DFT results

| formula | system | theory | shortest Sb-H distance [angstrom] |
|---|---|---|---|
| single Sb atom on suspended h-BN monolayer with a tetravacancy centred on one N whose 6 edge atoms are each terminated by one H | saddle-point geometry for through-sheet diffusion | r2SCAN+rVV10 | 2.36 |